[rev-vdW-DF2] reaction Nb(CH₃)₃Cl₂* + H* → Nb(CH₃)₂Cl₂* + CH₄* on Si-terminated NbSi₂(101̄2) precovered with 9.8 H per nm², surface cell area 1.53 nm² (remark: the layer rearranges into a higher form than its reference, and a lower one may exist): dTS(Nb-C), breaking bond = 2.47 angstrom, dTS(C-H), forming bond = 1.69 angstrom, absolute value of the transition-state imaginary frequency, frozen slab = 680 cm-1, total net Bader charge of the adsorbed species in the TS geometry = -1.13 e, ZPE correction to the forward barrier = -0.02 eV